vdW-DF2 run on AlGa3Zr3, slab cut parallel to the (100) plane, film thickness ~10 Å, plane indexed on the ordered lattice finished: density of states within about 0.2 eV of the Fermi level = 0.494 states/eV per atom
DFT (LDA) run on Zr2Sc6O(100) slab (space group C2/m), d_slab = 11.6 Å finished: density of states within about 0.2 eV of the Fermi level = 1.240 states/eV per atom
PBEsol+SOC run on MnScGe (space group I4/mmm) finished: density of states within about 0.2 eV of the Fermi level = 0.897 states/eV per atom, largest spin moment on one atom = 1.880 μB, largest orbital moment on one atom, in size = 0.015 μB
r²SCAN+SOC run on CuPt4(110) slab (space group I4/m), d_slab = 12.9 Å finished: density of states within about 0.2 eV of the Fermi level = 1.225 states/eV per atom
DFT (LDA) run on Al2Ir6B, slab cut parallel to the (111) plane, around 9 Å in thickness, indices relative to the ordered structure's axes, outermost Al exchanged for In finished: density of states within about 0.2 eV of the Fermi level = 0.872 states/eV per atom
DFT (LDA) run on In2AgNi2, slab cut parallel to the (0001) plane, around 10 Å in thickness, indices relative to the ordered structure's axes, outermost In exchanged for Al finished: density of states within about 0.2 eV of the Fermi level = 0.610 states/eV per atom
LDA (VWN) run on ScCl (space group R-3m), 2D slab, 2 monolayers finished: density of states within about 0.2 eV of the Fermi level = 1.831 states/eV per atom
r²SCAN+SOC run on Bi6AuPd(11-20) slab (space group R-3), d_slab = 3.5 Å (remark: doubtful) finished: density of states within about 0.2 eV of the Fermi level = 0.496 states/eV per atom
vdW-DF-cx run on La3IrNi2Zn3 (space group P-62m), (10-10) surface, 6.2 Å film finished: density of states within about 0.2 eV of the Fermi level = 0.765 states/eV per atom
hybrid DFT (HSE06) run on Y2SiSe(10-10) slab (space group R-3m), d_slab = 4.7 Å finished: density of states within about 0.2 eV of the Fermi level = 0.387 states/eV per atom
DFT (PBEsol) run on AlBa2 (space group P-62m) finished: density of states within about 0.2 eV of the Fermi level = 1.173 states/eV per atom
HISS run on AgCa2(100) slab (space group I4/mmm), d_slab = 7.3 Å (remark: doubtful) finished: density of states within about 0.2 eV of the Fermi level = 0.712 states/eV per atom
DFT (PBEsol) run on Pt7ZrGe2(100) slab (space group I4/mmm), d_slab = 6.0 Å finished: density of states within about 0.2 eV of the Fermi level = 0.508 states/eV per atom
DFT (r2SCAN) run on NbSi2C3 (space group Imm2), (100) surface, 9.4 Å film finished: density of states within about 0.2 eV of the Fermi level = 0.289 states/eV per atom
AM05 run on InCu2Sc2(101) slab (space group P4/mbm), d_slab = 12.3 Å finished: density of states within about 0.2 eV of the Fermi level = 0.827 states/eV per atom
r²SCAN+rVV10 run on Cu2NiIr(110) slab (space group P4mm), d_slab = 9.2 Å finished: density of states within about 0.2 eV of the Fermi level = 1.184 states/eV per atom